We ran PBEsol on TiNb6In (Amm2) and found that its volume is 17.7 Å³ per atom.